Calculated properties

[LDA on r2SCAN+rVV10 geometries] freestanding (110)-oriented rutile TiO2 (P42/mnm) film 6 cation layers thick, 2×1 in-plane supercell, bare slab, 1 Be replacing Ti plus 1 O vacancy in a 38 Å² cell, dopants in the topmost cation layer (remark: the same calculation in r2SCAN+rVV10 missed its lab check): Be segregation energy relative to the film center, negative when favorable = -0.775 eV per Be